Simulation summary

crystal; space group; system; method; remark; result
H interstitial in amorphous In-Ga-Zn-O (In:Ga:Zn = 2:3:1); -; 174-atom sample no. 5, Fermi level at the conduction band minimum, against ½H2; DD-PBE0; "a learned potential made the glass; not checked against measurements; includes a lasting rearrangement of the glass"; formation energy at the most stable site (charge -1, as a hydroxyl beside two trapped electrons) -0.09 eV
the reaction SiH3N(CH3)2* → SiH2N(CH3)2* + H* on Si-terminated hexagonal MoSi2(10-11); -; -; harmonic transition-state theory on r2SCAN+rVV10//rev-vdW-DF2; "the same calculation in rev-vdW-DF2 missed its lab check on barriers; the surface itself rearranges"; log10 of the backward rate constant in s⁻¹ (300 °C, per site at unit coverages) -4.7
gaseous SeH(CF3); -; name: hydrido(trifluoromethyl)selenium; r2SCAN-D4//ωB97X-D3(BJ); this method's mean absolute error is over its lab check's limit; vertical ionization energy 10.09 eV
gaseous InH3(NMe3)⁻; -; doublet, in loosely held pieces, anion of: trihydrido(trimethylamine)indium; ωB97X-D3(BJ); the ion is at best metastable; zero-point energy 3.727 eV
gas-phase dissociative ionization e⁻ + BMe2(NHtBu) → BMe(NHtBu)⁺ + CH3 + 2 e⁻; -; -; r2SCAN-D4//ωB97X-D3(BJ); not checked against measurements; thermochemical threshold energy at 0 K 9.58 eV
hydroxylated monoclinic HfO2(-111), with 2.3 terminal OH and 2.3 bridging OH per nm²; -; "N atom (in C8H25N4Sn; bonded to 2 C and Sn, and to Hf of the surface; one of 2 alike) of reacted Sn(NMe2)4 (turned into C8H25N4Sn (with H from the slab, on Hf and O)), coverage 0.76 per nm²"; r2SCAN ΔSCF on r2SCAN+rVV10 geometries; "its lab check passed, but had no case like this; other products may be lower"; core-level N 1s binding energy (from the vacuum level of the adsorbate-free surface, calibrated to one measured line) 403.36 eV
one zinc atom on an unsupported, defect-free hexagonal bilayer of SiO2; -; -; rev-vdW-DF2 on r2SCAN+rVV10 geometries; the same calculation in r2SCAN+rVV10 missed its lab check; "binding energy (at its deepest site, against the free atom, positive if bound) 0.09 eV; energy relative to the free atom (at the transition state for passing through) 1.05 eV"
orthorhombic antipolar ZrO2 (space group No. 61, Pbca) containing yttrium on 18.8% of its cation sites and charge-balancing oxygen vacancies on 4.69% of its O sites; -; stress-free, one quasi-random Zr26Y6O61 cell; r2SCAN+rVV10; "the antipolar phase is strongly distorted; a more distorted form of the stress-free antipolar phase is lower"; "effective coordination number of Y 6.8; mean bond length of Y 2.297 Å; effective coordination number of Zr 6.6; mean bond length of Zr 2.142 Å; effective coordination number of O 3.4; mean bond length of O 2.163 Å"
the gas-phase dissociative electron attachment e⁻ + CoMe(CO)2 → Co(CO)2⁻ + CH3; -; -; ωB97M-V//ωB97X-D3(BJ); "not checked against measurements; a ground state's spin is unsure; spin-contaminated"; thermochemical threshold energy at 0 K 1.27 eV
P–Kr pair (neutral atoms, isolated); -; lowest electronic state found, relative to the separate atoms; scalar-relativistic LDA; not checked against measurements; "interaction energy (1.8 Å apart) 4.296 eV; interaction energy (2 Å apart) 2.120 eV; interaction energy (2.2 Å apart) 1.287 eV; interaction energy (2.4 Å apart) 1.038 eV; interaction energy (2.6 Å apart) 0.472 eV; interaction energy (2.8 Å apart) 0.176 eV"
bare Ru(0001) surface; -; "reaction [C4H6O]H* + RuO4 → [C4H6O]ORuO2(OH)* at a full inhibitor layer of butanal (bound by butanal → C4H7O* + ½ H2; 3.8 per nm²), 1.57 nm² cell, gas at 10 Pa"; transition-state theory on optB88-vdW//r2SCAN+rVV10; "not checked against measurements; its electronic state is in doubt; with estimated vibrations"; "log10 of the reverse rate constant in s⁻¹ (250 °C) -2.5; log10 of the reaction probability per collision (250 °C) -0.2"
thermal atomic layer deposition of Ir on Ir(111) from Ir(CH2CHCH2)3 and HCOOH, with Ir(CH2CHCH2)3 dosed first; -; doses: 10 Pa for 2 s then 100 Pa for 10 s, with 5 s purges; a mean-field microkinetic model on r2SCAN+rVV10//rev-vdW-DF2 (worse than guessing on published processes); "this model missed its lab check; the precursor already loosens a ligand as it lands; the model has no sink for the precursor's carbon, so any that stays limits growth; self-limited growth, with solid C favoured"; net Ir growth per cycle (300 °C) 1.6 atoms/nm²
α-cristobalite SiO2(101) with 4.9 single silanols per nm²; -; "etch step (*O)3GeF + HCl(g) → (*O)2GeClF + *OH (HCl breaking the Ge-O back bond; Ge in place of the reacting Si atom), 1.63 nm² cell"; HSE06-D3(BJ)//r2SCAN+rVV10; not checked against measurements; "adsorption energy before reaction (negative if bound) -0.29 eV; reaction energy (from the separated reactants to the product) 0.04 eV; reaction energy (from the separated reactants to the product, at the best site found) -0.37 eV"
CoSi2; Fm-3m; tin hopping between interstitial positions; r2SCAN; -; "magnetic moment of Sn (at the transition state) 0.0 μB; relaxation volume (at the transition state) 26.7 Å³; shortest Sn-Co distance (at the transition state) 2.41 Å; shortest Sn-Si distance (at the transition state) 2.73 Å"
amorphous In-Ga-Zn oxide (In:Ga:Zn = 4:1:1); -; "O atom (bonded to 3 In and 1 Ga; 3.11 Å from the defect) at interstitial H (charge -1; as H on metal; nearest metals In at 1.9 Å, In at 2.2 Å, In at 2.5 Å, In at 2.6 Å and Zn at 3.2 Å)"; LAK on r2SCAN geometries; "such values missed their lab check; a learned potential made the glass; usually not the lowest form at this charge; includes a lasting rearrangement of the glass"; quadrupole coupling C_Q of ¹⁷O -2.82 MHz
W substituting for In, with H added, near the a-HfO2/a-In3GaZn2O8 interface; -; 6.6 Å into the amorphous In3GaZn2O8 from interface 1; HSE06; "one site in one model; one charge is only metastable; the glass itself may hold the carrier; this method missed its lab check"; transition level above valence band of amorphous In3GaZn2O8 (+4/+3) 2.39 eV
bare Ge(100), with buckled dimers (p(2×2)); -; reaction GeH4 → GeH3* + H*, 1.28 nm² cell; optB88-vdW//r2SCAN+rVV10; not checked against measurements; reaction energy (from the separated reactants to the adsorbed products) -1.17 eV
Hf(MeCp)2Me(OMe) adsorbed on 4H-SiC(0001), with one OH on each top Si atom; -; coverage 0.56 per nm², intact; RPBE-D3//r2SCAN+rVV10; "not checked against measurements; an idealized termination"; adsorption energy (negative if bound) -0.71 eV
SiO2/Si(001); -; "O atom (bonded to 1 Si at 1.55 Å; 2.9 Å from the defect's centre; 3.7 Å into the amorphous SiO2 from the interface) at a Si dangling bond (backed by three O) with added O (charge -1; 3.0 Å into the amorphous SiO2 from the interface) in a stack"; r2SCAN ΔSCF on HSE06 geometries; "atoms' shifts narrowly missed their lab check; one small model of the interface; a bond of the stack has broken"; core-level O 1s binding-energy shift (relative to the same atom without the defect) -4.08 eV
B2 RuAl; -; aluminum-on-ruthenium antisite (AlRu); RPBE; not checked against measurements; isotropic principal value of the elastic dipole (positive if it expands the crystal) 4.0 eV
amorphous indium gallium zinc oxide with an atomic ratio of In:Ga:Zn = 5:1:3; -; "Ga atom (bonded to 5 O; 3.91 Å from the defect) at an O vacancy holding one H (charge +1; as H on metal; the missing O was bonded to 3 In and 1 Zn; nearest metals In at 1.9 Å, In at 2.5 Å, In at 2.5 Å, Zn at 2.6 Å and In at 3.3 Å)"; HSE06 on r2SCAN geometries; "such values missed their lab check; a learned potential made the glass; includes a lasting rearrangement of the glass"; quadrupole coupling C_Q of ⁷¹Ga -15.9 MHz
diamond cubic Si; Fd-3m; C on Si's site, in its lowest form at each charge; HSE06; -; "relaxation volume (charge 0) -25.7 Å³; slope of the formation energy with tensile biaxial strain in the (001) plane (charge 0) 197 meV/%; slope of the formation energy with tensile strain under uniaxial stress along [110] (charge 0) 92 meV/%"
VSi2; P6_222; off-center B on the V site; LAK + defect scattering theory; "not checked against measurements; only the initial slope, as a whole at.% may add far less"; residual resistivity in the dilute limit (averaged over directions) 70.7 μΩ cm per at.%
Ti adatom defect on a suspended 1T-HfS2 monolayer; -; -; r2SCAN+rVV10 with spin–orbit coupling; such values missed their lab check; "transition level above valence band (+2/+1) 0.42 eV; transition level below conduction band (+2/+1) 1.15 eV; transition level relative to the vacuum level (+2/+1) -6.22 eV; transition level above valence band (+1/0) 1.22 eV; transition level below conduction band (+1/0) 0.34 eV; transition level relative to the vacuum level (+1/0) -5.42 eV"